* amorphous InGaZnO4, O atom (bonded to 2 In and 1 Ga; 3.97 Å from the defect) at an O vacancy (charge 0; the missing O was bonded to 3 In and 1 Ga; nearest metals In at 1.9 Å, In at 2.0 Å, In at 2.5 Å, Ga at 2.5 Å and Ga at 2.9 Å): LAK on r2SCAN geometries (remark: such values missed their lab check; a learned potential made the glass) quadrupole coupling C_Q of ¹⁷O 4.78 MHz
* a-InGaZnO (In:Ga:Zn = 2:1:1), O atom (bonded to 3 In and 1 Zn; 3.49 Å from the defect) at an O vacancy holding two H (charge +2; as one H on metal and a hydroxyl; the missing O was bonded to 2 In and 2 Zn; nearest metals Zn at 1.9 Å, In at 2.2 Å, In at 2.2 Å, Zn at 2.6 Å and Zn at 3.5 Å): r²SCAN (remark: such values missed their lab check; a learned potential made the glass) quadrupole coupling C_Q of ¹⁷O -2.75 MHz, field-gradient asymmetry η 0.28
* amorphous gallium zinc oxide with an atomic Ga:Zn ratio of 1:5, O atom (bonded to 2 Ga and 1 Zn; 3.72 Å from the defect) at an O vacancy (charge +2; the missing O was bonded to 4 Zn; nearest metals Zn at 2.3 Å, Zn at 2.7 Å, Zn at 2.8 Å, Zn at 3.4 Å and Zn at 3.7 Å): HSE06 on r2SCAN geometries (remark: such values missed their lab check; a learned potential made the glass) quadrupole coupling C_Q of ¹⁷O 5.40 MHz
* a-InGaZnO (In:Ga:Zn = 2:2:1), O atom (bonded to 2 In and 1 Zn; 2.53 Å from the defect) at interstitial H (charge -1; as H on metal; nearest metals In at 1.9 Å, In at 2.0 Å, In at 2.2 Å, Zn at 2.9 Å and Ga at 3.2 Å): LAK on r2SCAN geometries (remark: such values missed their lab check; a learned potential made the glass; usually not the lowest form at this charge) quadrupole coupling C_Q of ¹⁷O 4.77 MHz